Si(100)-(2×1) surface with every surface dimer terminated by one F per atom, etch step (*Si)SiF3 + *Ge-F → *Si + *Ge + SiF4(g) (SiF4 leaving, with a neighbour's F; once the site has reacted with 2 F2; Ge in place of one of the site's Si neighbours), lateral cell area of 1.18 nm²; transition-state theory on RPBE//r²SCAN+rVV10 (remark: r2SCAN+rVV10 missed its lab check on barriers); log10 of the rate coefficient for barrier crossing in s⁻¹ at 25 °C 4.8; log10 of the rate coefficient for barrier crossing in s⁻¹ at 250 °C 8.4; log10 of the rate coefficient for barrier crossing in s⁻¹ at 600 °C 10.3
Ge(001)-2x1:H, reaction Si (second layer) + Ge (top layer) → Si (top layer) + Ge (second layer) (direct exchange between the top two layers; the two bonded atoms swap places directly, with no adatom or vacancy to help), 2.56 nm² slab cell; transition-state theory on rev-vdW-DF2//r²SCAN+rVV10 (remark: not checked against measurements); log10 of the rate coefficient for crossing the barrier, in s⁻¹, at 300 °C -7.7; log10 of the rate coefficient for crossing the barrier, in s⁻¹, at 400 °C -4.4; log10 of the rate coefficient for crossing the barrier, in s⁻¹, at 500 °C -2.0
aminated (001) monoclinic HfO2 covered by 3.8 bridging NH2 and 3.8 bridging OH per square nanometre, etch step *Hf + *OH + HCl(g) + H2O(g) → *Hf-Cl + H2O(g) + H2O(g) (HCl turning OH into H2O, with H2O as the proton's relay), lateral cell area of 1.06 nm²; transition-state theory on ωB97M-V//r²SCAN+rVV10 (remark: not checked against measurements; a barrierless path may exist; the products lie above the transition state; the surface is metastable, as it has a lower form); log10 of the kinetic constant in s⁻¹ for the adsorbed molecule passing over the barrier at 25 °C 11.0; log10 of the kinetic constant in s⁻¹ for the adsorbed molecule passing over the barrier at 250 °C 11.3; log10 of the kinetic constant in s⁻¹ for the adsorbed molecule passing over the barrier at 600 °C 11.5
α-cristobalite SiO2(101) surface with a single-silanol density of 4.9 nm⁻², reaction O-HfI3* + H2S → O-HfI2(SH)* + HI (co-reactant's ligand exchange; following O-H* + HfI4 → O-HfI3* + HI; the grafted Hf is bonded to one O and one OH of the surface), 1.63 nm² slab cell; transition-state theory on HSE06-D3(BJ)//r²SCAN+rVV10 (remark: r2SCAN+rVV10 missed its lab check on barriers; the products lie above the transition state); log10[k(300 °C)/s⁻¹], starting from the adsorbed state 3.2; log10[k(400 °C)/s⁻¹], starting from the adsorbed state 4.4
W(110) with 3.5×10¹⁴ F/cm² on its terrace, etch step *WO2F + *F → WO2F2(g) (the W is an adatom, and takes F from the terrace), lateral cell area of 1.13 nm²; transition-state theory on rev-vdW-DF2//r²SCAN+rVV10 (remark: not checked against measurements; other bonds change too; the products lie above the transition state; the saddle may be that of another motion); log10 of the rate coefficient for barrier crossing in s⁻¹ at 25 °C 10.9; log10 of the rate coefficient for barrier crossing in s⁻¹ at 250 °C 11.7; log10 of the rate coefficient for barrier crossing in s⁻¹ at 600 °C 12.1
H-covered GaN(0001), strained by +1.5% in its plane, reaction H* + H* → H2(g) (recombinative desorption) at two neighbouring top atoms (Ga-H and Ga-H), H on 3 of every 4 surface atoms, 1.08 nm² slab cell; transition-state theory on HSE06-D3(BJ)//r²SCAN+rVV10 (remark: r2SCAN+rVV10 missed its lab check on barriers); log10 of the rate coefficient for crossing the barrier, in s⁻¹, at 700 °C 1.3; log10 of the rate coefficient for crossing the barrier, in s⁻¹, at 900 °C 3.7; log10 of the rate coefficient for crossing the barrier, in s⁻¹, at 1100 °C 5.4
clean (11-20) surface of AlN, reaction Ga (adatom) + Al (top layer) → Ga (top layer) + Al (adatom) (an adatom's exchange into the top layer), 1.07 nm² slab cell; transition-state theory on HSE06-D3(BJ)//r²SCAN+rVV10 (remark: not checked against measurements); log10 of the rate coefficient for crossing the barrier, in s⁻¹, at 1100 °C 2.2; log10 of the rate coefficient for crossing the barrier, in s⁻¹, at 1350 °C 3.8; log10 of the rate coefficient for crossing the barrier, in s⁻¹, at 1600 °C 5.0
H-passivated GaN(0001), except at the reaction site, reaction NH2* + H* → NH3(g) (recombinative desorption) at two neighbouring top atoms (In-NH2 and Ga-H), H on 3 of every 4 surface atoms, 1.05 nm² slab cell; transition-state theory on r²SCAN+rVV10 (remark: this method missed its lab check on barriers; the products lie above the transition state; the surface rearranged as it relaxed); log10 of the rate coefficient for crossing the barrier, in s⁻¹, at 700 °C 3.8; log10 of the rate coefficient for crossing the barrier, in s⁻¹, at 900 °C 5.5; log10 of the rate coefficient for crossing the barrier, in s⁻¹, at 1100 °C 6.8
otherwise hydrogen-terminated silicon (001)-(2×1) with one carbon atom just below the adsorption site, reaction Si2H6(g) → SiH3* + SiH3* (dissociative adsorption) at the two atoms of one dimer (bare Si and bare Si), 2.36 nm² slab cell; transition-state theory on HSE06-D3(BJ)//r²SCAN+rVV10 with a CCSD(T) cluster correction (remark: r2SCAN+rVV10 missed its lab check on barriers; a lower path may exist); log10[k(800 °C)/s⁻¹], starting from the adsorbed state 9.4; log10[k(1000 °C)/s⁻¹], starting from the adsorbed state 9.9
otherwise hydrogen-terminated GaN(0001) surface with one substitutional scandium atom on the nearest same-sublattice top-layer site not bonded to the reaction site, reaction NH2* + H* → NH3(g) (recombinative desorption) at two neighbouring top atoms (Ga-NH2 and Ga-H), H on 3 of every 4 surface atoms, 1.05 nm² slab cell; transition-state theory on HSE06-D3(BJ)//r²SCAN+rVV10 (remark: r2SCAN+rVV10 missed its lab check on barriers; the products lie above the transition state; the surface rearranged as it relaxed); log10 of the rate coefficient for crossing the barrier, in s⁻¹, at 700 °C 1.4; log10 of the rate coefficient for crossing the barrier, in s⁻¹, at 900 °C 3.5; log10 of the rate coefficient for crossing the barrier, in s⁻¹, at 1100 °C 5.0
Ge(110) with a monolayer of H (one on each outermost Ge atom), etch step (*Ge)(*GeH)2GeH + H2O(g) + H2O(g) → (*Ge)(*GeH)GeH(OH) + *GeH2 + H2O(g) (H2O breaking the Ge-Ge chain bond, with a second H2O as the proton's relay), periodic slab with a lateral area of 1.36 nm²; transition-state theory on HSE06-D3(BJ)//r²SCAN+rVV10 with a ωB97M-V cluster correction (remark: r2SCAN+rVV10 missed its lab check on barriers); log base 10 of the per-second reaction rate constant of the adsorbed species at 25 °C -26.6; log base 10 of the per-second reaction rate constant of the adsorbed species at 250 °C -11.6; log base 10 of the per-second reaction rate constant of the adsorbed species at 600 °C -3.7
bare Pt(111), reaction HfCl4 → HfCl3* + Cl* (dissociative adsorption), 1.07 nm² cell; transition-state theory on rev-vdW-DF2//r²SCAN+rVV10 (remark: r2SCAN+rVV10 missed its lab check on barriers; its electronic state is in doubt); log10[k(100 °C)/s⁻¹], starting from the adsorbed state 8.2; log10[k(200 °C)/s⁻¹], starting from the adsorbed state 9.1; log10[k(300 °C)/s⁻¹], starting from the adsorbed state 9.7; log10[k(400 °C)/s⁻¹], starting from the adsorbed state 10.2
β-Si3N4(0001) with 6.0 NH2 and 6.0 NH per nm², reaction N-H* + SiMe3Cl → N-SiMe2Cl* + CH4 (first ligand exchange), 1.50 nm² cell; transition-state theory on HSE06-D3(BJ)//r²SCAN+rVV10 (remark: r2SCAN+rVV10 missed its lab check on barriers; a higher saddle may lie on the way); log10[k(300 °C)/s⁻¹], starting from the adsorbed state -7.8; log10[k(400 °C)/s⁻¹], starting from the adsorbed state -5.1
AlN(10-10) surface with every top-layer Al capped by one NH2 and every top-layer N capped by one H, reaction N-H* + Sn(NMe2)4 → N-Sn(NMe2)3* + HNMe2 (first ligand exchange), 0.93 nm² slab cell; transition-state theory on HSE06-D3(BJ)//r²SCAN+rVV10 (remark: r2SCAN+rVV10 missed its lab check on barriers; a higher saddle may lie on the way; a lower path may exist; crowded by its periodic images); log10[k(100 °C)/s⁻¹], starting from the adsorbed state 0.9; log10[k(200 °C)/s⁻¹], starting from the adsorbed state 3.4; log10[k(300 °C)/s⁻¹], starting from the adsorbed state 5.0; log10[k(400 °C)/s⁻¹], starting from the adsorbed state 6.2
Al(111) with 0.9×10¹⁴ H/cm² on its terrace, etch step *AlH + *H → AlH2(g) (the Al is an adatom, and takes H from the terrace), lateral cell area of 1.10 nm²; transition-state theory on rev-vdW-DF2//r²SCAN+rVV10 (remark: not checked against measurements; the products lie above the transition state; the saddle may be that of another motion); log10 of the barrier-crossing rate constant in s⁻¹ from the initial state, 25 °C 11.7